Simulation summary

PBEsol+DMFT run on MnCoGa (110) (No. 107), 4.2 Å thick film finished: computed band gap = 0.00 eV
r2SCAN meta-GGA run on Mg4Zn4S5Te3 (No. 156), Zn_{Te}⁰ center (site 2 of 3), simulation box of 64 atoms finished: computed widest gap near the Fermi level = 0.623 eV, computed gap between filled and empty levels = 0.623 eV
BEEF-vdW run on Rb2TeBr4I2 (101) (No. 87), 12.7 Å thick film finished: electron affinity = 4.06 eV
r2SCAN meta-GGA run on Heusler Co2FeSi, As_{Fe} center, substitution level 1/8 finished: lattice constant a = 5.617 Å, mean distance from the doped site to its 8 nearest neighbours = 2.426 Å, change in volume per atom = 0.935 %
HISS run on TaPt2S3Se3 (No. 8), 2D sheet, 1L (remark: doubtful) finished: work function = 4.76 eV
rVV10 run on TiMo3Se8 (No. 25) finished: density of states within about 0.4 eV of the Fermi level = 0.401 states/eV per atom
r2SCAN meta-GGA run on MgCdZn2Se3S (Cm) (remark: doubtful: it includes the strain energy of another functional's geometry) finished: formation energy = -0.99 eV/atom
MGGAC run on HfMoNi6 (No. 187) finished: density of states within about 0.4 eV of the Fermi level = 0.695 states/eV per atom
HSE06 hybrid DFT run on Hf3ZrCo2 (110) (No. 26), 3.8 Å thick film finished: computed band gap = 0.00 eV
HISS run on KPbP (11-20) (No. 186), 8.3 Å thick film finished: computed smallest direct gap = 1.032 eV
vdW-DF-cx run on Ba2ZnAl7 (No. 115), Sr_{Ba} center, substitution level 1/8 (remark: doubtful: it includes the strain energy of another functional's geometry) finished: substitution energy = 0.14 eV
DFT (PBEsol) run on Ti3RhPt2 (No. 123) finished: density of states within about 0.2 eV of the Fermi level = 1.084 states/eV per atom, shear modulus (Hill average) = 76.34 GPa, Young's modulus (Hill average) = 204.8 GPa, elastic constant C11 = 326.1 GPa, elastic constant C12 = 145.4 GPa, elastic constant C13 = 162.8 GPa